First-principles data

MoS3, sheet, +0.75% uniaxial strain along a shortest lattice vector
functional: PBE
remark: doubtful: the cells may differ in a second way, such as a distortion that only some of them made, so their differences needn't come from the stated change
electron affinity: 5.4 eV

Sb2Te3, 2D slab
functional: r²SCAN
electron affinity: 4.1 eV

Sc2Te3, 2D slab
functional: LDA
electron affinity: 5.0 eV

Bi4S3Te3, sheet, +3% uniaxial strain in its plane, at right angles to a shortest lattice vector
functional: LDA
remark: doubtful
electron affinity: 4.7 eV

SnSe2, sheet
functional: r²SCAN
electron affinity: 5.3 eV

ZrSSe, 2D slab, on the lattice of SnSSe
functional: RPBE
electron affinity: 5.0 eV

Sb6STe8, 2D slab
functional: AM05
electron affinity: 4.3 eV

InGaSSe, 2D slab
functional: PBE
remark: doubtful
electron affinity: 4.6 eV

SnSc2Te4, 2D slab
functional: HSE06
electron affinity: 4.4 eV

Mo2S3Se, 2D slab, +2% biaxial strain in its plane
functional: PBE
remark: doubtful
electron affinity: 4.7 eV

SnGeBi4Te8, 2D slab
functional: HSE06
electron affinity: 4.2 eV

MgBr2, 2D slab
functional: PBEsol
electron affinity: 2.9 eV

PbPSe3, 2D slab
functional: PBEsol
electron affinity: 4.1 eV

GeTaVS6, 2D slab, +3% uniaxial strain in its plane, at right angles to a shortest lattice vector
functional: PBEsol
electron affinity: 5.5 eV

SnBi2Te4, 2D slab, on the lattice of GeBi2Te4
functional: WC
electron affinity: 4.1 eV

CaZnCl4, 2D slab, +3% biaxial strain in its plane
functional: r²SCAN
electron affinity: 3.8 eV

Hf2TiSnS8, 2D slab, +1.6% biaxial strain in its plane
functional: PBE
electron affinity: 5.8 eV

MoSe2, sheet, -2.4% uniaxial strain in its plane, at right angles to a shortest lattice vector
functional: LDA
electron affinity: 3.8 eV

As, 2D slab
functional: PBE
electron affinity: 3.8 eV

V2O5, 2D slab
functional: PBE
electron affinity: 6.7 eV

MoS2, 2D slab, +0.8% biaxial strain in its plane
functional: HSE06
electron affinity: 4.2 eV

TiSnS4, 2D slab, +2.4% biaxial strain in its plane
functional: PBE
electron affinity: 6.4 eV

BiSb3S3Te3, 2D slab, +6% biaxial strain in its plane
functional: LAK
remark: doubtful
electron affinity: 4.6 eV

Zr2Se3S, 2D slab
functional: LDA
electron affinity: 5.5 eV